{"compound": "NdYBr3", "space_group": "C2/m, No. 12", "method": "r²SCAN+rVV10", "remark": "4f moments left out", "net magnetization [μ_B/atom]": 0.00}
{"compound": "K2Cd3Te4", "space_group": "Pnma, No. 62", "method": "r²SCAN+rVV10", "K0 [GPa]": 22}
{"compound": "K3Ag3P2", "space_group": "R-3m, No. 166", "method": "TASK", "theoretical offset of the lowest direct gap above the band gap from the TASK meta-GGA [eV]": 0.00}
{"compound": "TbRhIn", "space_group": "P-62m", "method": "r2SCAN", "G-modulus [GPa]": 33, "modulus of elasticity [GPa]": 90}
{"compound": "MgPd4Pt", "space_group": "Cmmm, No. 65", "method": "r2SCAN", "enthalpy of formation [eV per atom]": -0.37}
{"compound": "Ag2CdGeSe4", "space_group": "Pc, No. 7", "system": "temperature: 300", "method": "Boltzmann equation in r²SCAN+rVV10", "mean fractional phonon linewidth ⟨Γ/ω⟩ at room temperature from vdW-corrected r²SCAN [%]": 11.5}
{"compound": "SrP", "space_group": "P-62m, No. 189", "method": "AMSET without the carriers' screening of phonons (r²SCAN's bands fitted to HSE06's, with spin-orbit coupling)", "AMSET hole drift mobility at T = 900 K [cm²/Vs]": 6, "peak thermoelectric power factor (PF) for holes calculated with AMSET at 900 K [μW/(cm K²)]": 5.8, "S (AMSET, p = 10¹⁹ cm⁻³, T = 900 K) [μV/K]": 437, "p-type zT_max at 900 K for an assumed κ_lat": 0.42, "AMSET hole mobility along the second-best axis at 900 K [cm²/Vs]": 4, "inverse hole lifetime due to polar phonons in the impurity-free crystal at 900 K [per ps]": 366.8}
{"compound": "La2InSb4", "space_group": "P-4m2, No. 115", "method": "r²SCAN+rVV10", "K0 [GPa]": 56}